DFT results

When LiBi3O3SICl [P21/m] is calculated with r2SCAN+rVV10, the energy of formation is -1.3 eV per atom.
We ran r²SCAN on tetragonal Ti2PbBaO6 [I4mm, No. 107] and found that its volume is 13 Å³ per atom.
We ran r²SCAN on triclinic Nb7GaNa26O32 [P1, No. 1] and found that its volume is 12 Å³ per atom.
When Ba2LuSi2O2S4F3 [P4/mmm] is calculated with r²SCAN, the energy of formation is -2.7 eV per atom.
When tetragonal OsTl2O6 [P42/mnm, No. 136] is calculated with r²SCAN, the calculated band gap is 0.0 eV.
We ran HSE06, as a correction to r2SCAN+rVV10 on the (0001) facet of trigonal BiLiF6 [P-3, No. 147] (remark: about 1.0 eV less on a face of like energy) and found that its ionisation energy by HSE06 is 12.14 eV and its electron affinity by HSE06 at the most stable face is 9.55 eV.
We ran r2SCAN+rVV10 on orthorhombic AlLi3P2 [Cmce, No. 64] and found that its bulk modulus is 53 GPa.
We ran r²SCAN on rhombohedral Zr2RhN2Se2 [R-3m, No. 166] and found that its net moment is 0.1 μB per atom.
When the (112) facet of D022 Ga3Nb is calculated with RPBE, the adsorption energy of H by RPBE is -0.17 eV.
We ran r²SCAN on the (20-1) surface of Sr2La2Mg2TaSbO12 [P21] and found that its surface energy is 1.4 J/m².
We ran r2SCAN+rVV10 on Na2Pd2In [P-3m1] and found that its energy of formation is -0.3 eV per atom.
We ran r2SCAN+rVV10 on monoclinic ZnAg2SiSe4 [Pc, No. 7] and found that its shear modulus is 16 GPa and its Young's modulus is 45 GPa.
We ran r²SCAN on MnFeCo2Al4 [R-3m] and found that its energy of formation is -0.3 eV per atom.
When GaAlP2 [Pmc21] is calculated with r²SCAN, the net moment is 0.0 μB per atom.
We ran G0W0 from HSE06 (with r2SCAN's spin-orbit coupling added) on CaHg3Cd3O6(OH)Cl [C2/m] (start: HSE06) and found that its least direct gap by G0W0 from HSE06 with spin-orbit coupling is 2.96 eV and its excess of the least direct gap over the band gap by G0W0 from HSE06 with spin-orbit coupling is 0.00 eV.
We ran r2SCAN+rVV10 on monoclinic Hf4Be4PbTe4 [C2/m, No. 12] and found that its net moment is 0.0 μB per atom.
We ran r2SCAN+rVV10 on rhombohedral Ba2NF [R-3m, No. 166] and found that its net moment is 0.0 μB per atom.
We ran r2SCAN+rVV10 on the (10-14) facet of rhombohedral BaCN2 [R-3m, No. 166] and found that its surface energy is 0.2 J/m².
When monoclinic Sn5In2Zn5N12 [Cm, No. 8] is calculated with r2SCAN+rVV10, the net moment is 0.0 μB per atom.
When tetragonal ZnMg2P2 [I-42d, No. 122] is calculated with r²SCAN, the volume is 20 Å³ per atom.
We ran r²SCAN on orthorhombic Ta4LiKTe3 [Cmcm, No. 63] and found that its energy of formation is -0.6 eV per atom.
We ran HSE06 on Na2Sr2(O2)3 [I213] and found that its calculated band gap is 5.1 eV.
When hexagonal Bi2InRh3 [P6/mmm, No. 191] is calculated with r2SCAN+rVV10, the bulk modulus is 133 GPa.
We ran HSEsol on rhombohedral La3TlO6 [R-3, No. 148] and found that its volume is 17 Å³ per atom.